Calculated properties

compound  case  theory  remark  0 K thermochemical limit for the reaction [eV]
the gas-phase ion-pair formation e⁻ + SnBr4 → SnBr3⁺ + Br⁻ + e⁻  -  PBE0-D3(BJ)//ωB97X-D3(BJ)  not checked against measurements  7.91
the gas-phase dissociative ionization e⁻ + BiBr3 → BiBr2 + Br⁺ + 2 e⁻  -  B2GP-PLYP-D3(BJ)//ωB97X-D3(BJ)  not checked against measurements  14.23
gas-phase dissociative electron attachment e⁻ + B(OiPr) → B⁻ + OiPr  -  PBE0-D3(BJ)//ωB97X-D3(BJ)  not checked against measurements  5.74
the gas-phase ion-pair formation e⁻ + IrCl3(NH2) → IrCl2(NH2)⁺ + Cl⁻ + e⁻  -  PBE0-D3(BJ)//ωB97X-D3(BJ)  not checked against measurements  7.41
gas-phase reaction e + TiHCl → TiCl + H⁺ + 2e  -  ωB97M-V//ωB97X-D3(BJ)  not checked against measurements  16.30
gas-phase dissociative ionization e⁻ + TaMeCl2 → TaCl2 + CH3⁺ + 2 e⁻  -  PBE0-D3(BJ)//ωB97X-D3(BJ)  not checked against measurements; a ground state's spin is unsure  13.00
gas-phase dissociative electron attachment e⁻ + Ru(dmpd)2 → Ru(dmpd)⁻ + dmpd  dmpd: 2,4-dimethylpentadienyl  ωB97M-V//ωB97X-D3(BJ)  not checked against measurements  4.25
electron-impact dissociative attachment of SnF3 gas forming SnF2 and F⁻  -  PBE0-D3(BJ)//ωB97X-D3(BJ)  not checked against measurements  -0.66